Calculated properties

crystal, space group, functional, volume [Å3/atom]
lithium copper vanadium selenide (Li2CuVSe4), #111, r²SCAN, 26.3